Calculated properties

Within r2SCAN, an O atom (bonded to 1 In, 1 Ga and 2 Zn; 3.55 Å from the defect) at an O vacancy holding two H (charge +2; as one H on metal and a hydroxyl; the missing O was bonded to 1 In, 1 Ga and 1 Zn; nearest metals Ga at 1.8 Å, In at 2.4 Å, Zn at 2.5 Å, Zn at 3.0 Å and Ga at 3.6 Å) in glassy InGaZnO₄ (remark: not checked against measurements; a learned potential made the glass; without the cell's charged background, about 0.2 eV higher per unit of positive charge; with the core hole its sign may differ) is found to have an O 1s XPS binding energy shift (initial-state approximation) referenced to the mean of all O sites in the defect-free film of 0.73 eV and an O 1s binding energy shift in the initial-state approximation, relative to the same atom without the defect of 0.13 eV.